Computed values

Compound & Symmetry & Case & Method & Least direct gap by G0W0 from HSE06 [eV] & Excess of the least direct gap over the band gap by G0W0 from HSE06 [eV] & measured \\
\hline
ordered In$_{0.75}$Ga$_{0.25}$N & I$\bar{4}$2m & start: HSE06 & G0W0@HSE06 & 1.36 & 0.00 & - \\
AgBe2AlO4 & R-3m & start: HSE06 & G0W0@HSE06 & 4.47 & 0.39 & - \\
BaSrCuGaO$_3$Se & P4/nmm & start: HSE06 & G0W0@HSE06 & 2.11 & 0.00 & - \\
rock-salt SnTe & - & start: HSE06 & G0W0@HSE06 & 0.22 & 0.00 & band gap = 0.18 eV \\
L21 Ru$_2$TiGe & - & start: HSE06 & G0W0@HSE06 & 0.77 & 0.42 & - \\
Hg$_3$SeS$_2$ & Cc & start: HSE06 & G0W0@HSE06 & 0.24 & 0.00 & - \\
AgAlO2 & P63/mmc & start: HSE06 & G0W0@HSE06 & 4.44 & 1.08 & - \\